First-principles data

Rb2RuO4 in Pnma by r2SCAN (remark: has imaginary modes; without LO-TO splitting) => highest zone-center phonon 854 cm-1
La2(C3H2O6)3·6H2O in R32, rhombohedral by r2SCAN+rVV10 (remark: without LO-TO splitting) => highest zone-center phonon 3577 cm-1